Bi2Ge3S6 [C2/m], holes by HSE06 + SOC => thermopower at 900 K for a doping level of 1e+18 cm⁻³ -85 μV/K, thermopower at 900 K for a doping level of 1e+19 cm⁻³ 163 μV/K, thermopower at 900 K for a doping level of 1e+20 cm⁻³ 235 μV/K, thermopower at 900 K for a doping level of 1e+21 cm⁻³ 81 μV/K
Ba3Hf2TiO9 [P-3m1, no. 164], electron carriers by r2SCAN + SOC => thermopower at 900 K for a doping level of 1e+18 cm⁻³ -771 μV/K, thermopower at 900 K for a doping level of 1e+19 cm⁻³ -572 μV/K, thermopower at 900 K for a doping level of 1e+20 cm⁻³ -375 μV/K, thermopower at 900 K for a doping level of 1e+21 cm⁻³ -183 μV/K
orpiment (As2S3), electron carriers by r2SCAN + SOC => thermopower at 900 K for a doping level of 1e+18 cm⁻³ -750 μV/K, thermopower at 900 K for a doping level of 1e+19 cm⁻³ -551 μV/K, thermopower at 900 K for a doping level of 1e+20 cm⁻³ -353 μV/K, thermopower at 900 K for a doping level of 1e+21 cm⁻³ -158 μV/K
β-ZrI2, mobile holes (h⁺) by HSE06 + SOC => thermopower at 900 K for a doping level of 1e+18 cm⁻³ -36 μV/K, thermopower at 900 K for a doping level of 1e+19 cm⁻³ 206 μV/K, thermopower at 900 K for a doping level of 1e+20 cm⁻³ 318 μV/K, thermopower at 900 K for a doping level of 1e+21 cm⁻³ 155 μV/K
LaTa7O19 [P-6c2, no. 188], mobile holes (h⁺) by r2SCAN + SOC (remark: The holes are so heavy that they may hop rather than move in bands, which the calculation assumes) => thermopower at 900 K for a doping level of 1e+18 cm⁻³ 873 μV/K, thermopower at 900 K for a doping level of 1e+19 cm⁻³ 674 μV/K, thermopower at 900 K for a doping level of 1e+20 cm⁻³ 476 μV/K, thermopower at 900 K for a doping level of 1e+21 cm⁻³ 283 μV/K
Li10B14O25Cl2 [F23], electrons by r2SCAN + SOC => thermopower at 900 K for a doping level of 1e+18 cm⁻³ -666 μV/K, thermopower at 900 K for a doping level of 1e+19 cm⁻³ -467 μV/K, thermopower at 900 K for a doping level of 1e+20 cm⁻³ -269 μV/K, thermopower at 900 K for a doping level of 1e+21 cm⁻³ -62 μV/K
HfZr2N4 [Cmcm, no. 63], mobile holes (h⁺) by HSE06 + SOC => thermopower at 900 K for a doping level of 1e+18 cm⁻³ 76 μV/K, thermopower at 900 K for a doping level of 1e+19 cm⁻³ 441 μV/K, thermopower at 900 K for a doping level of 1e+20 cm⁻³ 283 μV/K, thermopower at 900 K for a doping level of 1e+21 cm⁻³ 118 μV/K
Cd2Sn2AsP3 [C2, no. 5], electron carriers by HSE06 + SOC => thermopower at 900 K for a doping level of 1e+18 cm⁻³ -322 μV/K, thermopower at 900 K for a doping level of 1e+19 cm⁻³ -151 μV/K
Al2O3 [C2/m], electrons by r2SCAN + SOC => thermopower at 900 K for a doping level of 1e+18 cm⁻³ -518 μV/K, thermopower at 900 K for a doping level of 1e+19 cm⁻³ -321 μV/K, thermopower at 900 K for a doping level of 1e+20 cm⁻³ -140 μV/K
La2Si2O7 [P21/c, no. 14], electron carriers by r2SCAN + SOC => thermopower at 900 K for a doping level of 1e+18 cm⁻³ -653 μV/K, thermopower at 900 K for a doping level of 1e+19 cm⁻³ -456 μV/K, thermopower at 900 K for a doping level of 1e+20 cm⁻³ -265 μV/K, thermopower at 900 K for a doping level of 1e+21 cm⁻³ -111 μV/K
NaHF2 [I4/mcm, no. 140], electron carriers by HSE06 + SOC => thermopower at 900 K for a doping level of 1e+18 cm⁻³ -562 μV/K, thermopower at 900 K for a doping level of 1e+19 cm⁻³ -365 μV/K, thermopower at 900 K for a doping level of 1e+20 cm⁻³ -179 μV/K
Zn2SnGeAs4 [I-4, no. 82], electron carriers by HSE06 + SOC => thermopower at 900 K for a doping level of 1e+18 cm⁻³ -340 μV/K, thermopower at 900 K for a doping level of 1e+19 cm⁻³ -203 μV/K, thermopower at 900 K for a doping level of 1e+20 cm⁻³ -159 μV/K
ZrO2 [Pca21, no. 29], electron carriers by r2SCAN + SOC => thermopower at 900 K for a doping level of 1e+18 cm⁻³ -857 μV/K, thermopower at 900 K for a doping level of 1e+19 cm⁻³ -658 μV/K, thermopower at 900 K for a doping level of 1e+20 cm⁻³ -460 μV/K, thermopower at 900 K for a doping level of 1e+21 cm⁻³ -262 μV/K
C10H8AgN3O2 [P2/c, no. 13], mobile holes (h⁺) by r2SCAN + SOC (remark: The undoped crystal's own electrons and holes change the coefficient by 10 μV/K or more up to 10¹⁹ per cm³ at 900 K, and the second set's often at heavier doping and lower temperature too. Those values hang on the gap, and on giving electrons and holes the same relaxation time. r2SCAN usually makes a gap too narrow. HSE06 gives these bands a gap of 2.16 eV) => thermopower at 900 K for a doping level of 1e+18 cm⁻³ 423 μV/K, thermopower at 900 K for a doping level of 1e+19 cm⁻³ 554 μV/K, thermopower at 900 K for a doping level of 1e+20 cm⁻³ 369 μV/K, thermopower at 900 K for a doping level of 1e+21 cm⁻³ 166 μV/K
NbP [I41md, no. 109], mobile holes (h⁺) by r2SCAN + SOC (remark: The undoped crystal's own electrons and holes change the coefficient by 10 μV/K or more up to 10²⁰ per cm³ at 300 K, up to 10²⁰ at 600 K and up to 10²¹ at 900 K, and the second set's often at heavier doping and lower temperature too. Those values, of which some even have their sign reversed, hang on the overlap, and on giving electrons and holes the same relaxation time. r2SCAN can close a real gap. HSE06 gives these bands no gap) => thermopower at 900 K for a doping level of 1e+18 cm⁻³ -13 μV/K, thermopower at 900 K for a doping level of 1e+19 cm⁻³ -11 μV/K, thermopower at 900 K for a doping level of 1e+20 cm⁻³ 3 μV/K, thermopower at 900 K for a doping level of 1e+21 cm⁻³ 70 μV/K
YZrF7 [P21, no. 4], electron carriers by HSE06 + SOC => thermopower at 900 K for a doping level of 1e+18 cm⁻³ -797 μV/K, thermopower at 900 K for a doping level of 1e+19 cm⁻³ -598 μV/K, thermopower at 900 K for a doping level of 1e+20 cm⁻³ -400 μV/K, thermopower at 900 K for a doping level of 1e+21 cm⁻³ -203 μV/K
Bi2MoO6 [Cmce, no. 64], mobile holes (h⁺) by r2SCAN + SOC (remark: The undoped crystal's own electrons and holes change the coefficient by 10 μV/K or more up to 10¹⁹ per cm³ at 600 K and up to 10²⁰ at 900 K, and the second set's often at heavier doping and lower temperature too. Those values, of which some even have their sign reversed, hang on the gap, and on giving electrons and holes the same relaxation time. r2SCAN usually makes a gap too narrow. HSE06 gives these bands a gap of 1.02 eV) => thermopower at 900 K for a doping level of 1e+18 cm⁻³ -203 μV/K, thermopower at 900 K for a doping level of 1e+19 cm⁻³ -174 μV/K, thermopower at 900 K for a doping level of 1e+20 cm⁻³ 228 μV/K, thermopower at 900 K for a doping level of 1e+21 cm⁻³ 249 μV/K
HoB2C2 [P4/mbm], holes by HSE06 => thermopower at 900 K for a doping level of 1e+18 cm⁻³ -12 μV/K, thermopower at 900 K for a doping level of 1e+19 cm⁻³ -12 μV/K, thermopower at 900 K for a doping level of 1e+20 cm⁻³ -12 μV/K, thermopower at 900 K for a doping level of 1e+21 cm⁻³ -13 μV/K
Mg4Te3Se [P-4m2, no. 115], electron carriers by HSE06 + SOC => thermopower at 900 K for a doping level of 1e+18 cm⁻³ -453 μV/K, thermopower at 900 K for a doping level of 1e+19 cm⁻³ -261 μV/K, thermopower at 900 K for a doping level of 1e+20 cm⁻³ -111 μV/K
C8H8Cl2N4Zn [Ccce, no. 68], electron carriers by r2SCAN + SOC => thermopower at 900 K for a doping level of 1e+18 cm⁻³ -764 μV/K, thermopower at 900 K for a doping level of 1e+19 cm⁻³ -565 μV/K, thermopower at 900 K for a doping level of 1e+20 cm⁻³ -367 μV/K, thermopower at 900 K for a doping level of 1e+21 cm⁻³ -168 μV/K
BaCl2·H2O [Pnma, no. 62], mobile holes (h⁺) by r2SCAN + SOC => thermopower at 900 K for a doping level of 1e+18 cm⁻³ 786 μV/K, thermopower at 900 K for a doping level of 1e+19 cm⁻³ 588 μV/K, thermopower at 900 K for a doping level of 1e+20 cm⁻³ 391 μV/K, thermopower at 900 K for a doping level of 1e+21 cm⁻³ 202 μV/K
Ag2GeSeS2 [Cmc21, no. 36], mobile holes (h⁺) by r2SCAN + SOC (remark: The undoped crystal's own electrons and holes change the coefficient by 10 μV/K or more up to 10¹⁹ per cm³ at 900 K, and the second set's often at heavier doping and lower temperature too. Those values hang on the gap, and on giving electrons and holes the same relaxation time. r2SCAN usually makes a gap too narrow. HSE06 gives these bands a gap of 1.45 eV) => thermopower at 900 K for a doping level of 1e+18 cm⁻³ 60 μV/K, thermopower at 900 K for a doping level of 1e+19 cm⁻³ 520 μV/K, thermopower at 900 K for a doping level of 1e+20 cm⁻³ 342 μV/K, thermopower at 900 K for a doping level of 1e+21 cm⁻³ 160 μV/K
Ba3Sc4O9 [R-3, no. 148], electron carriers by HSE06 + SOC => thermopower at 900 K for a doping level of 1e+18 cm⁻³ -784 μV/K, thermopower at 900 K for a doping level of 1e+19 cm⁻³ -585 μV/K, thermopower at 900 K for a doping level of 1e+20 cm⁻³ -387 μV/K, thermopower at 900 K for a doping level of 1e+21 cm⁻³ -187 μV/K
Li2CaTa2O7 [Cmcm, no. 63], electron carriers by HSE06 + SOC => thermopower at 900 K for a doping level of 1e+18 cm⁻³ -639 μV/K, thermopower at 900 K for a doping level of 1e+19 cm⁻³ -441 μV/K, thermopower at 900 K for a doping level of 1e+20 cm⁻³ -245 μV/K, thermopower at 900 K for a doping level of 1e+21 cm⁻³ -70 μV/K